r²SCAN gives BaPt2Zn4 (P42/mnm) a colour CIELAB (L*) of 81, a colour CIELAB (a*) of -3, a colour CIELAB (b*) of 6 and a colour CIELAB (C*) of 7.
r2SCAN+rVV10 gives Ca5Zn2Bi5 (C2/m) a colour CIELAB (L*) of 75, a colour CIELAB (a*) of 0.00, a colour CIELAB (b*) of -2 and a colour CIELAB (C*) of 2.
r²SCAN predicts that Zr2PdZn16 (R3m) has a colour CIELAB (L*) of 76, a colour CIELAB (a*) of 3, a colour CIELAB (b*) of -1 and a colour CIELAB (C*) of 4.
r2SCAN+rVV10 predicts that orthorhombic TaNiTe2 (Pmna, #53) has a colour CIELAB (L*) of 71, a colour CIELAB (a*) of -2, a colour CIELAB (b*) of 2 and a colour CIELAB (C*) of 3.